First-principles data

Crystal	Space group	Case	Functional	Remark	Result
tetragonal Li4NbO4	I4/m	+1% equibiaxial strain in (001)	GGA-PBEsol	doubtful: the k-mesh, or the interpolation on it, may be too coarse	density of states within about 0.2 eV of the Fermi level 0.030 states/eV per atom
trigonal Sc2Ge2Se5	P-3m1	-	rev-vdW-DF2	-	volume 23.5 Å³/atom
monoclinic Pb4GeSn3	P2	under uniaxial strain of +2% in the [001] direction	r²SCAN	-	volume 37.1 Å³/atom
orthorhombic Ti2TaVSe8	Cmm2	-	r²SCAN	-	magnetic moment 0.16 μB/atom
tetragonal Li2SrGa2	I4/mmm	+3% (001) biaxial strain, out-of-plane dimension fixed	GGA-PBE	-	lowest optical phonon at the zone centre (negative if imaginary) 72.94 cm⁻¹
TaZrN	P4/nmm	-	r²SCAN	-	volume 14.8 Å³/atom
orthorhombic MnPC	Pmm2	-	GGA-PBE	-	formation energy 0.53 eV/atom
Ti3Co3GeSi2	P-6	-	PW91	-	density of states within about 0.2 eV of the Fermi level 0.810 states/eV per atom; spin polarisation near the Fermi level 4.82 %; largest spin moment on one atom 0.131 μB
rhombohedral B2NP	R3m	-	GGA-PBE	-	lowest optical phonon at the zone centre (negative if imaginary) 297.0 cm⁻¹
monoclinic TiMoPt2Ni2	C2/m	+2% (001) biaxial strain, out-of-plane dimension fixed	GGA-PBE	-	density of states within about 0.2 eV of the Fermi level 0.821 states/eV per atom; energy relative to the unstrained cell 15.19 meV/atom; mean in-plane stress, positive in tension 8.773 GPa
AlGaN2	P3m1	-0.5% uniaxial strain along [1-100]	TASK	-	electron effective mass 0.25 m_e
Co4Pt2TiNiAl8	Imm2	+1% biaxial strain in the (001) plane	GGA-PBE	-	density of states within about 0.4 eV of the Fermi level 0.547 states/eV per atom; energy relative to the unstrained cell 1.903 meV/atom; mean in-plane stress, positive in tension 2.414 GPa
trigonal PbZnTe2	P3m1	-	LDA	without LO-TO splitting	highest zone-center phonon 196 cm-1
elemental bismuth-I	-	-	PBE+D3	doubtful: the k-mesh, or the interpolation on it, may be too coarse	density of states within about 0.4 eV of the Fermi level 0.203 states/eV per atom
monoclinic Fe4B3	C2/c	-	GGA-PBEsol	-	magnetic moment 0.88 μB/atom
orthorhombic TiMoAl4	Amm2	-	PW91	-	density of states within about 0.2 eV of the Fermi level 0.473 states/eV per atom